First-principles data

Task: estimate the revPBE result for a neutral Mg vacancy (site 2 of 2) in Mg2SnSiN4 (I-4) (32-atom cell).
Answer: net spin moment of the cell 2 μB and largest spin moment on one atom 0.457 μB

Task: estimate the r²SCAN+rVV10 result for the Fe(Mn) defect (site 1 of 2) in alpha-Mn3O4 (on 1 of 12 sublattice sites).
Answer: net spin moment of the cell 13 μB and largest spin moment on one atom 4.290 μB

Q: What does DFT (PBE) give for a neutral Si vacancy (site 2 of 4) in SnSi4C5 (P3m1) (30-atom cell) (remark: doubtful: the moment doesn't fit the electron count, so bands are partly filled on this k-mesh)?
A: The net spin moment of the cell is 1.659 μB and the largest spin moment on one atom is 0.280 μB.

Task: estimate the r²SCAN+rVV10 result for the S(Pb)^0 defect in galena (PbS) (32-atom supercell) (remark: doubtful).
Answer: net spin moment of the cell 2 μB

Q: What does DFT (PBEsol) give for the V(N)^0 defect (site 2 of 4) in ordered Ge1.5Sn1.5N4 (C2) (28-atom supercell) (remark: doubtful)?
A: The net spin moment of the cell is 0.435 μB and the largest spin moment on one atom is 0.048 μB.

Task: estimate the WC result for the H(i)^0 defect in Ba2 Na1 O6 Os1 (Fm-3m) (30-atom supercell).
Answer: net spin moment of the cell 3.116 μB and largest spin moment on one atom 0.782 μB

Q: What does DFT (PBE) give for the V(Ga)^0 defect in Ga3 O7 P1 (R3m) (33-atom supercell)?
A: The net spin moment of the cell is 3 μB and the largest spin moment on one atom is 0.385 μB.

Task: estimate the r²SCAN+rVV10 result for the Hg(In) defect in a sheet of ordered In0.25Ga0.75Se (on 1 of 4 sublattice sites).
Answer: net spin moment of the cell 1 μB and largest spin moment on one atom 0.076 μB

Q: What does DFT (PBE) give for the Sb(Mn) defect in Mn1 S1 (R-3m) (on 1 of 14 sublattice sites)?
A: The net spin moment of the cell is 4.086 μB and the largest spin moment on one atom is 4.082 μB.

Task: estimate the r2SCAN meta-GGA result for the Fe(i)^0 defect in Fe1 H6 Sr2 (Fm-3m) (36-atom supercell) (remark: doubtful: the moment doesn't fit the electron count, so bands are partly filled on this k-mesh).
Answer: net spin moment of the cell 2.519 μB and largest spin moment on one atom 2.047 μB

Task: estimate the PBEsol+U result for the Ni(Au) defect in Au1 F6 Li1 (R-3) (on 1 of 4 sublattice sites).
Answer: net spin moment of the cell 1 μB and largest spin moment on one atom 0.113 μB

Task: estimate the PW91 result for the O(N) defect (next to 2 Al and 2 Ga) in Al1 Ga2 N3 (Cmc21) (x_O = 16.7%) (remark: doubtful: the moment doesn't fit the electron count, so bands are partly filled on this k-mesh).
Answer: net spin moment of the cell 0.514 μB and largest spin moment on one atom 0.057 μB

Task: estimate the WC result for the P(S) defect in ordered GaTe0.75S0.25 (P3m1) (on 1 of 4 sublattice sites) (remark: doubtful: the moment doesn't fit the electron count, so bands are partly filled on this k-mesh).
Answer: net spin moment of the cell 0.535 μB and largest spin moment on one atom 0.043 μB

Task: estimate the r2SCAN meta-GGA result for the V(Hf)^0 defect (site 2 of 3) in Hf3 S5 Se1 (P3m1) (36-atom supercell) (remark: doubtful: the moment doesn't fit the electron count, so bands are partly filled on this k-mesh).
Answer: net spin moment of the cell 3.423 μB and largest spin moment on one atom 0.385 μB

Task: estimate the DFT (PBEsol) result for the V(Al)^0 defect (site 2 of 3) in ordered Ga0.5Al1.5O3 (R3) (40-atom supercell).
Answer: net spin moment of the cell 2.999 μB and largest spin moment on one atom 0.336 μB

Q: What does DFT (PBEsol) give for Hf substituting for La (site 3 of 3) in La3ScO6 (R3) (1 in 9)?
A: The net spin moment of the cell is 1 μB and the largest spin moment on one atom is 0.088 μB.

Task: estimate the DFT-LDA result for the F(i)^0 defect in Hf1 O3 Zn1 (R32) (40-atom supercell) (remark: doubtful: the moment doesn't fit the electron count, so bands are partly filled on this k-mesh).
Answer: net spin moment of the cell 0.836 μB and largest spin moment on one atom 0.140 μB

Task: estimate the DFT-LDA result for the Sn(Al) defect in Al1 B1 N1 P1 (P3m1) (on 1 of 9 sublattice sites) (remark: doubtful).
Answer: net spin moment of the cell 0.333 μB and largest spin moment on one atom 0.109 μB

Q: What does PBE+D3(BJ) give for Sb substituting for W in WMoS2Se2 (P-6m2) (11.1% Sb) (remark: doubtful: the moment doesn't fit the electron count, so bands are partly filled on this k-mesh)?
A: The net spin moment of the cell is 0.611 μB and the largest spin moment on one atom is 0.040 μB.

Task: estimate the DFT-LDA result for the C(i)^0 defect in 3C-SiC (F-43m) (54-atom supercell) (remark: doubtful: the moment doesn't fit the electron count, so bands are partly filled on this k-mesh).
Answer: net spin moment of the cell 0.953 μB and largest spin moment on one atom 0.099 μB

Q: What does DFT-LDA give for a neutral Ni vacancy in MgNiO2 (R-3m) (28-atom cell)?
A: The net spin moment of the cell is 13.9 μB and the largest spin moment on one atom is 1.619 μB.

Q: What does LAK give for the B(Ge) defect in tetragonal GeO2 (on 1 of 8 sublattice sites)?
A: The net spin moment of the cell is 0.969 μB and the largest spin moment on one atom is 0.233 μB.

Task: estimate the DFT-LDA result for the Li(i)^0 defect in Cl2 Nb1 S2 (C2/m) (30-atom supercell) (remark: doubtful).
Answer: net spin moment of the cell 0.000 μB and largest spin moment on one atom 0.000 μB

Q: What does DFT (PBE) give for the Ga(Si) defect in willemite-II Si3N4 (on 1 of 12 sublattice sites) (remark: doubtful)?
A: The net spin moment of the cell is 1 μB.

Q: What does PW91 give for the Pt(Co) defect in Au1 Co1 Hf2 Sn2 (R3m) (on 1 of 4 sublattice sites) (remark: doubtful: the cells may be in different spin or electronic states, so their differences needn't come from the stated change)?
A: The net spin moment of the cell is 0.244 μB and the largest spin moment on one atom is 0.052 μB.

Q: What does PBEsol+D3(BJ) give for O substituting for N (site 1 of 4) in GaAl3N4 (Pm) (1 in 16)?
A: The net spin moment of the cell is 0.966 μB and the largest spin moment on one atom is 0.311 μB.

Q: What does WC give for the V(Sb)^0 defect (next to 4 In) in ordered In0.6Ga0.4As0.6Sb0.4 (Cm) (30-atom supercell) (remark: doubtful: the moment doesn't fit the electron count, so bands are partly filled on this k-mesh)?
A: The net spin moment of the cell is 0.567 μB and the largest spin moment on one atom is 0.036 μB.

Q: What does PBE+D3 give for the H(i)^0 defect in B2 Ba1 Cu1 O5 (C2) (27-atom supercell) (remark: doubtful: the moment doesn't fit the electron count, so bands are partly filled on this k-mesh)?
A: The net spin moment of the cell is 1.595 μB and the largest spin moment on one atom is 0.531 μB.

Q: What does DFT (PBE) give for a neutral Al vacancy in Ga3AlAs4 (P3m1) (32-atom cell) (remark: doubtful: the moment doesn't fit the electron count, so bands are partly filled on this k-mesh)?
A: The net spin moment of the cell is 0.864 μB and the largest spin moment on one atom is 0.103 μB.

Task: estimate the AM05 result for a neutral Al vacancy in BiFe2AlO6 (R3) (40-atom cell).
Answer: net spin moment of the cell 3 μB and largest spin moment on one atom 3.721 μB

Task: estimate the DFT (PBEsol) result for the F(O) defect (next to 4 Y) in O6 Sc1 Y3 (P3m1) (on 1 of 18 sublattice sites) (remark: doubtful: the moment doesn't fit the electron count, so bands are partly filled on this k-mesh).
Answer: net spin moment of the cell 0.750 μB and largest spin moment on one atom 0.090 μB

Task: estimate the RPBE result for the V(Ga)^0 defect in ordered CuGa0.5Al0.5O2 (P-3m1) (32-atom supercell).
Answer: net spin moment of the cell 3 μB and largest spin moment on one atom 0.296 μB